Formula	System	Functional	Normal component of the CuI kinetic energy after 22.85 fs [eV]	Normal component of the CuI kinetic energy after 46 fs [eV]	Normal component of the CuI kinetic energy after 65.97 fs [eV]	Normal component of the CuI kinetic energy after 91.13 fs [eV]	Normal component of the CuI kinetic energy after 124.14 fs [eV]	Normal component of the CuI kinetic energy after 150.96 fs [eV]
clean Cu(111) + 4.6 I/nm²	recoil ejection of CuI from the surface, kick along the outward normal to the group CuI as a whole with ligands that it shared with its neighbours, which has 9 Cu-Cu and 2 I-Cu bonds to the surface and whose Cu lies 2.22 Å below the highest atom, 0.66 nm² cell at 0 K, one trajectory after a recoil of 6.109 eV	r2SCAN molecular dynamics	5.51	4.76	4.14	3.42	2.71	2.31